First-principles data

## a free-standing (001) film of 8 cation layers cut from polar orthorhombic (Pca21) Hf0.5Zr0.5O2, polar axis c, Hf and Zr in alternate planes, with 2 H2O taken up on each face and 1 × (H⁺ taken off on the positive face and H⁺ added on the negative face) per 26 Å² cell
one-shot HSE06 on r²SCAN+rVV10 orbitals and geometries results
remark: not checked against measurements; sensitive to the arrangement of H; the k-mesh can miss a band edge
ionization potential of the positively poled surface: 6.77 eV
ionization potential (IP) of the negative polar face: 6.05 eV
electron affinity χ of the positively poled surface: 1.18 eV
E$_{ea}$ (negatively polarised face): 0.46 eV
theoretical E$_{g}$ (counting any surface states): 5.59 eV

## freestanding ZrO$_{2}$ membrane with (001) faces and 5 cation layers, derived from the monoclinic P21/c polymorph, adsorbate-free
one-shot HSE06 on r²SCAN+rVV10 orbitals and geometries results
remark: this method missed its lab check; the k-mesh can miss a band edge
depth of the bulk valence band maximum below the average of the two surface vacuum levels: 8.35 eV

## free-standing (111) slab of cubic (Fm-3m) HfO$_{2}$ with 4 cation layers, clean slab with symmetry constraints
HSE06 on r²SCAN+rVV10 geometries results
remark: this method missed its lab check; keeps its phase only while its symmetry is held; the k-mesh can miss a band edge
depth of the bulk valence band maximum below the average of the two surface vacuum levels: 7.83 eV